Formula; System; Theory; Remark; Distance from the Ru solute to the nearest Si atom [Å]; Distance from the Ru solute to the nearest Ta atom [Å]; Distance from the Ru solute to the nearest Ti atom [Å]; Bader charge of the ruthenium solute [e]; Voronoi volume of the Ru solute [Å³]
Ru substituting for Ti at the coincidence interface of C54 TiSi2(001) with Ta-terminated WC-type TaN(0001); most stable site, one solute atom per 1.38 nm², matched at 7:19 surface cells, rotated by 4.2°, TaN strained by -1.2% and -1.8%, with a the shortest axis and c the longest; r²SCAN; "an idealized interface, with no sites tried inside the TaN; the host has moments that may be an artifact"; 2.38; 2.94; 3.07; -1.12; 14.1